First-principles data

TiWGe<sub>2</sub>Si<sub>2</sub> (space group #99)
functional: PBEsol
remark: without LO-TO splitting
top optical phonon: 335 cm-1

TaNbAg2 (space group P4/mmm)
functional: r2SCAN
remark: without LO-TO splitting
top optical phonon: 194 cm-1